Calculated properties

AlAuNb in No. 187 was studied in r²SCAN, where its ab-plane electron-phonon resistivity at 300 K equals 63.60 μΩ cm, its phonon-limited electrical resistivity ρc at 300 K equals 90.81 μΩ cm, its dimensionless electron–phonon coupling λel-ph equals 0.564 and its mean free path le of conduction electrons at 300 K equals 2.716 nm.
Within r²SCAN, Hf₂CTe in No. 166 is found to have an ab-plane electron-phonon resistivity at 300 K of 27.57 μΩ cm, a phonon-limited electrical resistivity ρc at 300 K of 119.2 μΩ cm, a dimensionless electron–phonon coupling λel-ph of 0.264 and a mean free path le of conduction electrons at 300 K of 8.366 nm.
Within r²SCAN, ScHfP2 in I41/amd is found to have an ab-plane electron-phonon resistivity at 300 K of 17.69 μΩ cm, a phonon-limited electrical resistivity ρc at 300 K of 23.28 μΩ cm, a dimensionless electron–phonon coupling λel-ph of 0.417 and a mean free path le of conduction electrons at 300 K of 7.321 nm.
Si₂CGe in No. 186 ((0001) biaxial strain, ε = -0.75%) was studied in r²SCAN, where its ab-plane electron-phonon resistivity at 300 K equals 38.01 μΩ cm, its phonon-limited electrical resistivity ρc at 300 K equals 93.42 μΩ cm, its dimensionless electron–phonon coupling λel-ph equals 0.361 and its mean free path le of conduction electrons at 300 K equals 7.668 nm.
Within PBEsol, CoNi2Si6 in P-3m1 is found to have an ab-plane electron-phonon resistivity at 300 K of 7.133 μΩ cm, a phonon-limited electrical resistivity ρc at 300 K of 8.609 μΩ cm, a dimensionless electron–phonon coupling λel-ph of 0.175 and a mean free path le of conduction electrons at 300 K of 27.48 nm.
Within r²SCAN, CuPtZr₄ in No. 97 is found to have an ab-plane electron-phonon resistivity at 300 K of 91.53 μΩ cm, a phonon-limited electrical resistivity ρc at 300 K of 63.23 μΩ cm, a dimensionless electron–phonon coupling λel-ph of 0.652 and a mean free path le of conduction electrons at 300 K of 2.017 nm.
Au2In3Sn in R3m was studied in r²SCAN, where its ab-plane electron-phonon resistivity at 300 K equals 11.80 μΩ cm, its phonon-limited electrical resistivity ρc at 300 K equals 11.55 μΩ cm, its dimensionless electron–phonon coupling λel-ph equals 0.469 and its mean free path le of conduction electrons at 300 K equals 11.47 nm.
GaSc₃N in No. 194 was studied in r²SCAN (remark: doubtful), where its ab-plane electron-phonon resistivity at 300 K equals 112.6 μΩ cm, its phonon-limited electrical resistivity ρc at 300 K equals 63.12 μΩ cm, its dimensionless electron–phonon coupling λel-ph equals 0.326 and its mean free path le of conduction electrons at 300 K equals 2.915 nm.
Within r²SCAN, bcc Mo (biaxially strained by +1.6% in the (111) plane, cell otherwise fixed) is found to have an ab-plane electron-phonon resistivity at 300 K of 6.152 μΩ cm, a phonon-limited electrical resistivity ρc at 300 K of 6.129 μΩ cm, a dimensionless electron–phonon coupling λel-ph of 0.440 and a mean free path le of conduction electrons at 300 K of 12.27 nm. When unstrained Mo (Im-3m) is measured, the resistivity is 5.2 μΩ cm (bulk). When unstrained Mo (bcc, Im-3m) is measured, the resistivity is 5.2 μΩ cm (273 K) and the electron–phonon coupling constant is 0.41 (by McMillan's formula, from McMillan equation with mu* = 0.13).
Within r²SCAN, HfZrSnC in P-3m1 (remark: doubtful) is found to have an ab-plane electron-phonon resistivity at 300 K of 13.62 μΩ cm, a dimensionless electron–phonon coupling λel-ph of 0.360 and a mean free path le of conduction electrons at 300 K of 9.154 nm.
Sr2Ca in R-3m was studied in PBEsol, where its ab-plane electron-phonon resistivity at 300 K equals 30.47 μΩ cm, its phonon-limited electrical resistivity ρc at 300 K equals 30.48 μΩ cm, its dimensionless electron–phonon coupling λel-ph equals 0.210 and its mean free path le of conduction electrons at 300 K equals 9.745 nm.
Within PBEsol, AlZr₂ in No. 139 is found to have an ab-plane electron-phonon resistivity at 300 K of 26.86 μΩ cm, a phonon-limited electrical resistivity ρc at 300 K of 44.11 μΩ cm, a dimensionless electron–phonon coupling λel-ph of 0.598 and a mean free path le of conduction electrons at 300 K of 3.988 nm. Experimentally, AlZr2 (phase not stated) has a resistivity of 80 μΩ cm (293 K).